Computed values

Formula & Symmetry & System & Theory & Remark & Result \\
\hline
BaCaIn2Al2Te8 & P422 & - & r²SCAN & - & volume 35.9 Å³ per atom \\
AlAg2BS4 & I-4, tetragonal & ε_biax = -1.5% in the (001) plane & r²SCAN & - & lattice constant a 5.506 Å; lattice constant c 9.751 Å; density 4.289 g/cm³; mean distance to the nearest neighbour 2.129 Å; shortest distance from Al to its first shell of neighbours 2.261 Å; longest distance from Al to its first shell of neighbours 2.261 Å \\
ordered Hf0.5Zr0.5ZnCuAl & P-4m2, tetragonal & - & PET-OMAD-S (machine-learned potential) & without LO-TO splitting & highest zone-center phonon 272 cm⁻¹ \\
Ca2SnTe3 & Immm & +1% uniaxial strain along [010] & HSE06 & - & calculated smallest direct gap 1.630 eV \\
ordered Al2Sn0.5Si0.5Te & I-4, tetragonal & - & PBEsol & - & elastic Debye temperature 285.7 K \\
B2 RhAl & Pm-3m & +1% biaxial strain in the (111) plane & r²SCAN & without LO-TO splitting & highest zone-center phonon 298 cm⁻¹ \\
TiHfCu2Ge4 & P4mm & - & r²SCAN & - & resistivity from phonons at 300 K (in the basal plane) 24.19 μΩ cm; resistivity from phonons at 300 K (along c) 43.54 μΩ cm; electron-phonon coupling constant λ 0.466; electrons' mean free path at 300 K 5.617 nm \\
ordered FeAl0.5Ga1.5 & C2, monoclinic & - & r²SCAN & - & volume 13.5 Å³ per atom \\
ZnAgCuSiTe4 & I-4, tetragonal & - & r²SCAN+D4+SOC & - & volume 27.9 Å³ per atom \\
ZrCs2Se3 & Cmcm, orthorhombic & - & SCAN & doubtful: it includes the strain energy of another functional's geometry & formation energy -1.61 eV per atom \\
PbLiCsF6 & P312, trigonal & - & optB88-vdW & - & calculated band gap 3.49 eV \\
CsKCd2Cl4Br2 & I4/mmm & - & B3LYP & - & shear modulus (Hill average) 12.47 GPa; Young's modulus (Hill average) 32.61 GPa; highest zone-centre vibration of the computed cell 248.2 cm⁻¹; Poisson's ratio (Hill average) 0.307; longitudinal speed of sound in a polycrystal 3.520 km/s; transverse speed of sound in a polycrystal 1.857 km/s \\